We ran r²SCAN on CaAg2SnSe4 in Imma and found that its plasma frequency ω_p is 2.26 eV, its r.m.s. Fermi speed is 3.33 ×10⁵ m/s, its product of resistivity and mean free path is 38.3 ×10⁻¹⁶ Ω m², its lowest free-carrier plasma energy is 1.94 eV, its ħω_p (max) is 2.50 eV and its resistivity × MFP along the best axis is 28.8 ×10⁻¹⁶ Ω m².

We ran r²SCAN on hexagonal BaVSe3 and found that its plasma frequency ω_p is 1.65 eV, its r.m.s. Fermi speed is 2.24 ×10⁵ m/s, its product of resistivity and mean free path is 46.9 ×10⁻¹⁶ Ω m², its lowest free-carrier plasma energy is 1.64 eV, its ħω_p (max) is 1.69 eV and its resistivity × MFP along the best axis is 37.4 ×10⁻¹⁶ Ω m².

We ran r²SCAN on Zr4Co3 in C2/m and found that its plasma frequency ω_p is 2.30 eV, its r.m.s. Fermi speed is 2.28 ×10⁵ m/s, its product of resistivity and mean free path is 22.9 ×10⁻¹⁶ Ω m², its lowest free-carrier plasma energy is 1.83 eV, its ħω_p (max) is 2.95 eV and its resistivity × MFP along the best axis is 14.9 ×10⁻¹⁶ Ω m².

When TaV14W in Cmmm is calculated with r²SCAN, the plasma frequency ω_p is 4.91 eV, the r.m.s. Fermi speed is 3.20 ×10⁵ m/s, the product of resistivity and mean free path is 7.24 ×10⁻¹⁶ Ω m², the lowest free-carrier plasma energy is 4.06 eV, the ħω_p (max) is 6.00 eV and the resistivity × MFP along the best axis is 5.00 ×10⁻¹⁶ Ω m².

We ran r2SCAN+rVV10 on Ba4AgBi8 in Pmm2 and found that its plasma frequency ω_p is 4.05 eV, its r.m.s. Fermi speed is 9.21 ×10⁵ m/s, its product of resistivity and mean free path is 29.6 ×10⁻¹⁶ Ω m², its lowest free-carrier plasma energy is 0.70 eV, its ħω_p (max) is 5.24 eV and its resistivity × MFP along the best axis is 18.5 ×10⁻¹⁶ Ω m².

When Ca2CoPdN in P4/mmm is calculated with r²SCAN, the plasma frequency ω_p is 1.36 eV, the r.m.s. Fermi speed is 3.88 ×10⁵ m/s, the product of resistivity and mean free path is 115 ×10⁻¹⁶ Ω m², the lowest free-carrier plasma energy is 1.01 eV, the ħω_p (max) is 1.87 eV and the resistivity × MFP along the best axis is 70.0 ×10⁻¹⁶ Ω m².

When Cu3Mn4ThO12 in Im-3 is calculated with r2SCAN+U, the plasma frequency ω_p is 2.48 eV, the r.m.s. Fermi speed is 3.37 ×10⁵ m/s, the product of resistivity and mean free path is 28.8 ×10⁻¹⁶ Ω m² and the transport spin polarisation is 100 %.

We ran r²SCAN on Mg16Al12S in R3m and found that its plasma frequency ω_p is 3.04 eV, its r.m.s. Fermi speed is 4.52 ×10⁵ m/s, its product of resistivity and mean free path is 26.4 ×10⁻¹⁶ Ω m², its lowest free-carrier plasma energy is 2.75 eV, its ħω_p (max) is 3.18 eV and its resistivity × MFP along the best axis is 24.7 ×10⁻¹⁶ Ω m².

When SrGe5 in Imma is calculated with r²SCAN, the plasma frequency ω_p is 5.15 eV, the r.m.s. Fermi speed is 9.67 ×10⁵ m/s, the product of resistivity and mean free path is 19.2 ×10⁻¹⁶ Ω m², the lowest free-carrier plasma energy is 2.17 eV, the ħω_p (max) is 7.83 eV and the resistivity × MFP along the best axis is 8.74 ×10⁻¹⁶ Ω m².

We ran r²SCAN on Co6AlGe in P4/mmm and found that its plasma frequency ω_p is 5.89 eV, its r.m.s. Fermi speed is 6.32 ×10⁵ m/s, its product of resistivity and mean free path is 11.4 ×10⁻¹⁶ Ω m², its lowest free-carrier plasma energy is 5.65 eV, its ħω_p (max) is 6.01 eV and its resistivity × MFP along the best axis is 11.2 ×10⁻¹⁶ Ω m².

We ran r²SCAN on Cs3ZnSn4 in Pmmn and found that its plasma frequency ω_p is 1.83 eV, its r.m.s. Fermi speed is 4.09 ×10⁵ m/s, its product of resistivity and mean free path is 60.9 ×10⁻¹⁶ Ω m², its lowest free-carrier plasma energy is 0.61 eV, its ħω_p (max) is 2.83 eV and its resistivity × MFP along the best axis is 25.6 ×10⁻¹⁶ Ω m².

When ZrTe2 in R-3m is calculated with r2SCAN+rVV10, the plasma frequency ω_p is 1.85 eV, the r.m.s. Fermi speed is 4.67 ×10⁵ m/s, the product of resistivity and mean free path is 72.0 ×10⁻¹⁶ Ω m², the lowest free-carrier plasma energy is 0.78 eV, the ħω_p (max) is 2.20 eV and the resistivity × MFP along the best axis is 52.9 ×10⁻¹⁶ Ω m².